Cu1 In2 P1 Se2 (I-4m2, #119) | r2SCAN+rVV10 | root mean square atomic displacement (Se, ∥ c, 298 K) 0.109 angstrom | u_rms of Se perpendicular to c at 298 K 0.108 angstrom
NaZn(CO3)(OH) (Pc, #7) | r2SCAN | rms displacement of H along the a axis at 298 K 0.167 angstrom | b-axis RMS displacement of H at 298 K 0.157 angstrom | root mean square atomic displacement (H, ∥ c, 298 K) 0.143 angstrom | rms displacement of C along the a axis at 298 K 0.113 angstrom | b-axis RMS displacement of C at 298 K 0.100 angstrom | root mean square atomic displacement (C, ∥ c, 298 K) 0.094 angstrom
AgFe(SeO4)2 (C2/m) | r2SCAN+U | rms displacement of Se along the a axis at 298 K 0.092 angstrom
Ba2 Fe1 In1 O5 (Cmc2_1, #36) | r2SCAN+U | rms displacement of In along the a axis at 298 K 0.070 angstrom | b-axis RMS displacement of In at 298 K 0.082 angstrom | root mean square atomic displacement (In, ∥ c, 298 K) 0.083 angstrom | rms displacement of O along the a axis at 298 K 0.089 angstrom | b-axis RMS displacement of O at 298 K 0.100 angstrom | root mean square atomic displacement (O, ∥ c, 298 K) 0.097 angstrom
Mn2 O8 Ti3 (C2/m, #12) | r2SCAN+U | rms displacement of Mn along the a axis at 298 K 0.082 angstrom | b-axis RMS displacement of Mn at 298 K 0.083 angstrom | root mean square atomic displacement (Mn, ∥ c, 298 K) 0.089 angstrom | rms displacement of Ti along the a axis at 298 K 0.091 angstrom | b-axis RMS displacement of Ti at 298 K 0.073 angstrom | root mean square atomic displacement (Ti, ∥ c, 298 K) 0.076 angstrom
Ag1 Se2 Tm1 (P2_12_12_1, #19) | r2SCAN | rms displacement of Ag along the a axis at 298 K 0.217 angstrom | b-axis RMS displacement of Ag at 298 K 0.131 angstrom | root mean square atomic displacement (Ag, ∥ c, 298 K) 0.142 angstrom | rms displacement of Tm along the a axis at 298 K 0.092 angstrom | b-axis RMS displacement of Tm at 298 K 0.103 angstrom | root mean square atomic displacement (Tm, ∥ c, 298 K) 0.096 angstrom
ordered Mg0.5Cd0.5S (Cm, #8) | r2SCAN | rms displacement of Mg along the a axis at 298 K 0.116 angstrom | b-axis RMS displacement of Mg at 298 K 0.117 angstrom | root mean square atomic displacement (Mg, ∥ c, 298 K) 0.120 angstrom | rms displacement of Cd along the a axis at 298 K 0.129 angstrom | b-axis RMS displacement of Cd at 298 K 0.127 angstrom | root mean square atomic displacement (Cd, ∥ c, 298 K) 0.129 angstrom
AtCl3 (Cmc21) | r2SCAN+rVV10 | rms displacement of At along the a axis at 298 K 0.163 angstrom | b-axis RMS displacement of At at 298 K 0.146 angstrom | root mean square atomic displacement (At, ∥ c, 298 K) 0.141 angstrom | rms displacement of Cl along the a axis at 298 K 0.232 angstrom | b-axis RMS displacement of Cl at 298 K 0.170 angstrom | root mean square atomic displacement (Cl, ∥ c, 298 K) 0.177 angstrom
berlinite-type boron orthophosphate | r2SCAN | root mean square atomic displacement (B, ∥ c, 298 K) 0.064 angstrom | u_rms of B perpendicular to c at 298 K 0.066 angstrom | root mean square atomic displacement (P, ∥ c, 298 K) 0.054 angstrom | u_rms of P perpendicular to c at 298 K 0.056 angstrom | root mean square atomic displacement (O, ∥ c, 298 K) 0.078 angstrom | u_rms of O perpendicular to c at 298 K 0.080 angstrom
TeSe (P1) | r2SCAN+rVV10 | rms displacement of Te along the a axis at 298 K 0.122 angstrom | b-axis RMS displacement of Te at 298 K 0.123 angstrom | root mean square atomic displacement (Te, ∥ c, 298 K) 0.103 angstrom | rms displacement of Se along the a axis at 298 K 0.127 angstrom | b-axis RMS displacement of Se at 298 K 0.135 angstrom | root mean square atomic displacement (Se, ∥ c, 298 K) 0.103 angstrom
Ag2 Ba1 S2 Se2 Si1 (C2, #5) | r2SCAN+rVV10 | rms displacement of Ag along the a axis at 298 K 0.144 angstrom | b-axis RMS displacement of Ag at 298 K 0.205 angstrom | root mean square atomic displacement (Ag, ∥ c, 298 K) 0.142 angstrom | rms displacement of Ba along the a axis at 298 K 0.126 angstrom | b-axis RMS displacement of Ba at 298 K 0.104 angstrom | root mean square atomic displacement (Ba, ∥ c, 298 K) 0.124 angstrom
CuAuIn2S4 (Fmm2) | r2SCAN | rms displacement of In along the a axis at 298 K 0.115 angstrom | b-axis RMS displacement of In at 298 K 0.116 angstrom | root mean square atomic displacement (In, ∥ c, 298 K) 0.118 angstrom | rms displacement of S along the a axis at 298 K 0.111 angstrom | b-axis RMS displacement of S at 298 K 0.120 angstrom | root mean square atomic displacement (S, ∥ c, 298 K) 0.108 angstrom